DFT-r2SCAN gives the Na(i) defect in AlTa2O6 (P42/mnm, tetragonal) a change of the cell's net moment with one Na atom added of 1 μB.